First-principles data

DD-PBE0 on HSE06 geometries run on cubic gallium(III) arsenide, As-vacancy pair (As_Ga–V_Ga), charge 0, spin 1/2, about C1 symmetry, nucleus: As with 4 Ga at 2.46 to 2.48 Å, 4.06 Å from the atom with the most spin (remark: probably depends on the cell's size; the isotropic part lacks core polarization) finished: A_iso(⁷⁵As) = 11.1 MHz, axial component T of the As-75 hyperfine tensor (A∥ = a_iso + 2T) = 16.7 MHz